First-principles data

Compound & Space group & System & Theory & Remark & Result \\
\hline
the product complex of the gas-phase protolysis Rh(MeCp)(chd) + N2H4 → Rh(NH2NH)(chd) + MeCpH & - & singlet; MeCpH: 1-methylcyclopentadiene, chd: 1,3-cyclohexadiene & ωB97X-D3(BJ) & - & H–C separation for the bond created by the reaction 1.10 Å; H-C MBO (bond formed on reaction) 0.91 \\
hydrogen transfer from adsorbed SiH$_3$N(C(CH$_3$)(NCH$_3$))(CH$_3$) to the Co/Si-terminated CoSi$_2$(110) surface leaving adsorbed SiH$_2$N(C(CH$_3$)(NCH$_3$))(CH$_3$) & - & - & harmonic transition-state theory on RPBE//rev-vdW-DF2 & it probably has a faster way to split; the reactant is unbound in this method, so this means little & log₁₀ of the forward rate constant k$_f$ (s⁻¹) at 200 °C 10.6; log₁₀ of the forward rate constant k$_f$ (s⁻¹) at 300 °C 11.0; log₁₀ of the forward rate constant k$_f$ (s⁻¹) at 400 °C 11.2 \\
GaAs & - & complex of an As-on-Ga antisite and substitutional O on the As site, charge 0, spin 1/2, about C3v symmetry, nucleus: As with 4 Ga at 2.45 to 2.48 Å, 8.31 Å from the atom with the most spin, mean of 6 alike & HSE06 & this charge is never the stable one; the cell is far too small for this state; the isotropic part lacks core polarization; in a test radical the isotropic part was over 25% off the all-electron value & A$_{iso}$(⁷⁵As) 61.2 MHz; axial hyperfine interaction parameter b for ⁷⁵As (where A∥ = a + 2b) 2.45 MHz \\
diffusion of the pair of substitutional Si and a vacancy on Cu sites along the (211) twin boundary in θ-CuAl2 & - & - & RPBE & not checked against measurements; a path might leave an antisite behind; a lower path may exist & E$_m$ along [01$\bar{1}$] 1.38 eV; migration barrier in the plane, perpendicular to [01$\bar{1}$] 1.38 eV; lowest-direction migration energy relative to bulk 0.49 eV; migration barrier in the easiest direction minus the bulk's, plus the segregation energy 0.05 eV \\
Al grain boundary diffusion along the Σ9 (221)[1$\bar{1}$0] symmetric tilt boundary in fcc Rh & - & - & PBEsol & the same calculation in r2SCAN missed its lab check & solute segregation energy from the preferred site in bulk rhodium (negative for binding) -0.08 eV \\
reaction Ru(chd)(CO)3* → Ru(cyclo[CH2CHCHCHCHCH])(CO)3* + H* on Al-terminated RuAl(100) precovered with 1.9 CH3CH(CH2)CH3 per nm² & - & 1.61 nm² cell, chd: 1,3-cyclohexadiene & rev-vdW-DF2 & this method missed its lab check on clean surfaces' barriers; it binds differently on the clean surface & difference in gas-referenced transition-state energy between the covered and clean surfaces (covered − clean) 0.23 eV \\
amorphous 4:1:1 indium-gallium-zinc oxide & - & Zn atom (bonded to 3 O; to 4 O without the defect; 1.71 Å from the defect) at an O vacancy with one H 4.2 Å away (charge -1; as H on metal; the missing O was bonded to 1 In and 2 Ga; the metals nearest to the vacant site are Zn at 1.7 Å, In at 1.8 Å, In at 2.3 Å, In at 2.4 Å and Ga at 3.5 Å) & LAK on r²SCAN geometries & such values missed their lab check; a learned potential made the glass; metals trap two of the electrons, and in HSE06 such forms are almost never as stable as charge +1 & ⁶⁷Zn C_Q -14.5 MHz \\
W at the Ir(111)/N-terminated wurtzite AlN(000$\bar{1}$) coincidence interface & - & solute replacing the most open Ir atom, one per 0.77 nm², 4:3 surface-cell coincidence, 30° rotation, strain on AlN 1% and 1% & r2SCAN & not checked against measurements; an idealized interface, with no sites tried inside the AlN & solute binding energy relative to a substitutional site in bulk Ir, negative if bound 0.25 eV \\
Au on Si's site with added H near the interface of SiO2 on Si0.75Ge0.25(001) strained to Si & - & 3.6 Å from interface 1 on the Si$_{0.75}$Ge$_{0.25}$ side & HSE06 & one site in one model; not checked against measurements & defect passivation energy with a reservoir of H$_2$ molecules and a mid-gap Fermi level in Si$_{0.75}$Ge$_{0.25}$ (negative for an exothermic reaction) 0.41 eV \\
m-ZrO$_2$ & - & substitutional Pd on the Zr site, charge +1, spin 1/2, about C1 symmetry, nucleus: O with 1 Pd at 2.00 Å and 2 Zr at 2.36 to 2.39 Å, with the most spin & HSE06 & a lower, rearranged state exists & ¹⁷O principal hyperfine coupling constant (smallest in magnitude) 65.4 MHz; oxygen-17 hyperfine interaction tensor eigenvalue with the middle absolute value 76.7 MHz; ¹⁷O A-tensor eigenvalue of largest magnitude -311 MHz; core spin-polarisation contribution to A$_{iso}$(¹⁷O) 113 MHz \\
elementary step cyclo[CH(O)CH$_2$CH$_2$CHCHCH$_2$CH$_2$CH]* → cyclo[CCH(O)CH$_2$CH$_2$CHCHCH$_2$CH$_2$]* + H* on the Ir(100) surface & - & - & r²SCAN+rVV10//rev-vdW-DF2 & not checked against measurements & ΔE$_{rxn}$ (species adsorbed separately) -1.06 eV \\
Si–H bond cleavage in SiH$_2$(OH)-H by HF$_2$⁻ in aqueous solution & - & 1 M etchant, 3 more waters treated explicitly, associative channel & PBE0-D3(BJ)/SMD//B3LYP-D4 & this method missed its lab check & ΔG‡(25 °C, largest rise from reactants or any earlier minimum) 50.3 kJ mol⁻¹; log10 of the reaction rate per bond in 1/s from the Eyring equation at 25 °C with 1 M etchant 4.0 \\
*BH$_2$N(C(CH$_3$)(NCH$_3$))(CH$_3$) → *Me-amd + *BH$_2$ over Ru(0001) & - & Me-amd: N,N'-dimethylacetamidinate & RPBE//rev-vdW-DF2 & a lower, chelated state may have been missed & activation barrier relative to the adsorbed reactant 0.70 eV \\
(2×1)-reconstructed Ge(100) surface with one Ge–OH and one Ge–H per dimer, all Ge–OH on the same side of the row & - & surface O atom (bonded to C of the adsorbate; accepting an H bond from O; 0.6 Å above the adsorbate-free surface's top heavy atom) beside reacted CO (turned into CHO2 (with OH from the slab, on Ge)), θ = 0.78 nm⁻² & PBEsol ΔSCF on r²SCAN+rVV10 geometries & other products may be lower; less sure, as electrons probably drifted into a level that the hole pulls down & O 1s binding energy (referenced to the vacuum level of the adsorbate-free surface, calibrated to one measured line) 536.64 eV \\
3C-SiC & #216 & substitutional Co on the Si site, 3C polytype, charge 0, spin 1/2, about Cs symmetry, nucleus: C with 3 Si at 1.86 to 1.90 Å and 1 Co at 1.93 Å, 1.93 Å from the atom with the most spin & PBEsol on HSE06 geometries & another electronic state than HSE06's & isotropic ¹³C hyperfine coupling constant -2.41 MHz; anisotropic ¹³C HFC A$_{aniso}$ (A∥ = A$_{iso}$ + 2A_aniso) -2.30 MHz; N↑ − N↓ in the atom's Voronoi cell 0.027 electrons \\
threefold-coordinated N with a dangling bond (bonded to three Ga) near the Al$_2$O$_3$/GaN(0001) interface & - & 1.0 Å into the GaN from interface 2, the N face, (000-1), of GaN against Al2O3, total charge 0, reaction: N• + H2 → N-H + H & r2SCAN & one path at one site in one model; the start is hardly a minimum; the top is that of the reactants' approach, before the bond breaks; not checked against measurements & E$_a$,fwd 0.00 eV \\
t-ZrO$_2$ (101) slab in vacuum (P42/nmc, 6 cation layers) & - & indices referred to a 3.6 × 3.6 × 5.2 Å cell, clean surfaces, 2 Nd substituting for Zr and 1 O vacancy per 45 Å² surface cell, dopants in the second cation layer from the surface & r²SCAN+rVV10 & not checked against measurements & layer-resolved mean bond-vector change on doping, cation layer 1 from the dopant side 0.54 Å; layer-resolved mean bond-vector change on doping, cation layer 2 from the dopant side 0.38 Å; layer-resolved mean bond-vector change on doping, cation layer 3 from the dopant side 0.15 Å; layer-resolved mean bond-vector change on doping, cation layer 4 from the dopant side 0.06 Å; layer-resolved mean bond-vector change on doping, cation layer 5 from the dopant side 0.03 Å; layer-resolved mean bond-vector change on doping, cation layer 6 from the dopant side 0.04 Å \\
bare MgO(100) & - & ordered monolayer of the thiol C10H5F17S (R-SH → RS* + H*, R = 1H,1H,2H,2H-perfluorodecyl, H* on a surface anion), 2.84 molecules per nm², 1 per cell & optB88-vdW on rev-vdW-DF2 geometries & this kind of calculation missed its lab check; such changes were mostly too negative; protons moved, so the layer isn't quite the equation's product & work function shift relative to the uncoated surface, from the vacuum potential step in the absence of band bending -0.18 eV \\
a-InZnO (In:Zn = 5:1) & - & In atom (with a share of the trapped electrons; neighbours O at 2.19, 2.24, 2.40 and 2.50 Å; nearest metal Zn at 2.62 Å; 1.8 Å from the defect) at an O vacancy with one H 2.8 Å away (charge -1; as H on metal; the missing O was bonded to 2 In and 1 Zn; the metals nearest to the vacant site are In at 1.8 Å, Zn at 1.9 Å, In at 2.5 Å, Zn at 2.7 Å and In at 3.6 Å) & r2SCAN & not checked against measurements; a learned potential made the glass; it may ionize in a larger cell; metals trap two of the electrons, and in HSE06 such forms are almost never as stable as charge +1; without the cell's charged background, about 0.2 eV higher per unit of positive charge; with the core hole its sign may differ & initial-state In 1s core-level shift (CLS) from the mean In binding energy in the defect-free film 0.27 eV; In 1s binding energy shift without final-state effects, relative to the same atom in the absence of the defect 0.20 eV \\
bare anatase TiO$_2$ (001) slab & - & etch step *TiF2 + HF(g) → *TiF2-F + H (on 1 F) (HF splitting its H-F bond; once the site has reacted with 2 HF), 1.28 nm² supercell & RPBE//r²SCAN+rVV10 & not checked against measurements; a barrierless path may exist; a higher saddle may lie on the way; a lower path may exist; the saddle may be that of another motion; the surface is metastable, as it has a lower form & reaction barrier with respect to the adsorbed reactant 0.80 eV; transition-state energy vs. reactants at infinite separation 0.53 eV \\
a 3-atom Sn cluster on monolayer 1T-SnS2 & - & unreacted with the surface & PBEsol & the same calculation in r2SCAN+rVV10 missed its lab check & heaped or upright minus flat-lying energy difference 0.82 eV \\
an As vacancy near the interface of HfO2 on Ga-terminated GaAs(001) & - & 7.6 Å into the GaAs from interface 1, the upper cation-terminated (001) face of GaAs against HfO2, at a site bonded to 4 Ga & HISS & one site in one model; the same calculation in HSE06 missed its lab check & Fermi level position above the GaAs VBM where the stable charge state changes between +3 and +1 0.01 eV; Fermi level position above the GaAs VBM where the stable charge state changes between +1 and -1 0.90 eV \\
C on Te's site beside a vacancy of Te in the same plane in free-standing monolayer 2H-MoTe2 & - & - & HSE06 & - & q at E$_F$ = E$_{VBM}$ + E$_g$/2 0.00 e; q$_{max}$ (stable charge states) 0.00 e; lowest thermodynamically stable charge state -1 e \\
vapor-phase conversion of SiH$_2$(OCH$_3$)$_2$ and BH$_3$ into SiH$_3$OCH$_3$ and BH$_2$OCH$_3$ by exchange of ligands & - & - & PBE0-D3(BJ)//ωB97X-D3(BJ) & not checked against measurements & enthalpy of activation at 298 K (singlet pathway, from separated reactants) -31.2 kJ mol⁻¹ \\
SiOₓ (amorphous, x = 1.75, cell formula Si$_{40}$O$_{70}$) & - & one triplet O2 molecule & PBE0-D3(BJ) on r²SCAN+rVV10 geometries & not checked against measurements; the glass is a bond-switching model; the search can miss sites where the gas takes an electron or reacts & E$_{sol}$ (most stable site, vs. free gas, < 0 if bound, median of 5 cells) -0.24 eV \\
a-Sc$_2$O$_3$ & - & one Ne atom, at one cell's bottleneck, in a ring of 4 Sc and 4 O atoms, centred 1.92 Å from the nearest atom of the undisturbed glass, closest contact Ne to O 2.16 Å & PBE0-D3(BJ) on r²SCAN+rVV10 geometries & not checked against measurements; a learned potential made the glass & activation energy of permeability (peak of the lowest-barrier path across the glass, gas-phase reference) 2.32 eV; energy barrier for diffusion along the easiest path through the glass (highest point minus lowest-energy site) 1.33 eV \\
monoclinic As2Se3 & P21/c & Sc on As's site, on the 4e site with 3 Se neighbours at a mean 2.42 Å & r²SCAN+rVV10 with HSE06 band edges & a further charge may be stable & lowest stable defect charge state -1 e \\
substitutional La on the Ru site in amorphous Ru$_{72}$B$_{28}$ & - & averaged over sites & r2SCAN & not checked against measurements; a learned potential made the glass & substitutional defect formation energy (bulk La and bulk Ru reservoirs) 1.16 eV \\
amorphous In-Ga-Zn oxide (In:Ga:Zn = 2:1:3) & - & O atom (bonded to 1 In and 2 Zn at 1.90 to 2.11 Å), defect-free, quenched sample 4 & LAK on r²SCAN geometries & such values missed their lab check; a learned potential made the glass & ¹⁷O C_Q 3.20 MHz \\
C_O point defect close to the interface of amorphous HfO$_2$ on amorphous InGaZnO$_4$ & - & depth in a-InGaZnO$_4$ = 3.1 Å, relative to interface 1 & TASK & one site in one model; one charge is only metastable; the glass itself may hold the carrier; includes a wider rearrangement of the stack; its depth differs with its charge; the same calculation in HSE06 missed its lab check & (+2/+1) charge transition level above the VBM of amorphous InGaZnO$_4$ 3.31 eV; (+2/-2) charge transition level above the VBM of amorphous InGaZnO$_4$ 2.61 eV \\
gas-phase dissociative electron attachment e⁻ + SbCl2(OtBu) → SbCl2⁻ + OtBu & - & - & CCSD(T)//ωB97X-D3(BJ) & not checked against measurements; a ground state's spin is unsure & thermodynamic energy threshold E$_{thr}$ at 0 K 1.37 eV \\
bare wurtzite ZnO(10-10) & - & ordered monolayer of the amine C10H6F17N (R-NH2 → RNH2*, R = 1H,1H,2H,2H-perfluorodecyl), 2.39 molecules per nm², 2 per cell & BEEF-vdW on rev-vdW-DF2 geometries & not checked against measurements & energy change per molecule on reaction of the gas with the uncoated surface (negative if energy is released) -2.01 eV \\